First-principles data

1. YPd2Au [P4/mmm]: r²SCAN unscreened Drude plasma frequency ħω_p 3.32 eV, ħω of the lowest plasmon 8.55 eV, opaque-surface solar absorptance α_sol 45 %, luminous transmittance of a 10 nm thick film 22 %, width of the photon-energy range with hyperbolic dispersion 0.00 eV, mean imaginary part of the interband dielectric function from 800 to 2500 nm 27
2. Ac3CoO6 [Cmc21]: r2SCAN+U m_e*[010] 14 m_e, electron m* (∥ a) 16 m_e, electron m* (∥ c) 24 m_e